Crystal  Space group  Case  Theory  Remark  Result  experiment
HfSi2N4  R3m  ε_biax = -1% in the (11-20) plane  GFN1-xTB (tight binding)  -  E_strained − E_unstrained 2.127 meV atom⁻¹; ⟨σ∥⟩ (tension positive) -3.386 GPa  -
AgP2BiSe6  -  two-dimensional structure, -1.5% in-plane biaxial strain  GGA-PBE  -  reciprocal of the direction-averaged inverse hole effective mass 1.166 mₑ; E_strained − E_unstrained 2.899 meV atom⁻¹; mean in-plane stress (σxx + σyy)/2 (negative in compression) -0.818 N/m  -
SnSiO4  R-3m  -  GGA-PBE  doubtful  reciprocal of the direction-averaged inverse hole effective mass 3.944 mₑ  -
K2LaYTe4  C2/m  -  GGA-PBEsol  -  enthalpy of formation -1.42 eV per atom  -
B20 MnSi  -  under uniaxial strain of -1.6% in the [111] direction  LDA  -  lattice parameter along the a axis 4.421 Å; ρ 6.383 g/cm³; mean nearest-neighbour distance 2.239 Å; shortest bond length from Mn to its first coordination sphere 2.218 Å; largest Mn–ligand distance in the first coordination shell 2.737 Å; mean ε_trans 0.337 %  unstrained MnSi (B20, P213): a = 4.56 Å (298 K); unstrained MnSi (P213): density 5.826 g/cm³ (X-ray)
Tl3VSe4  I-43m  -  r2SCAN+rVV10  -  electron effective mass m* 1.38 mₑ  -
Zr2InC MAX phase  P63/mmc  ε_biax = +3% in the (0001) plane  r²SCAN  -  calculated energy band gap 0.00 eV  -
MoS2  -  two-dimensional structure, uniaxially strained in-plane by +1.5%, normal to a shortest lattice vector, remaining dimensions unchanged  GGA-PBE  -  E_strained − E_unstrained 2.411 meV atom⁻¹; uniaxial stress as force per unit width (positive for tension) 1.889 N/m  -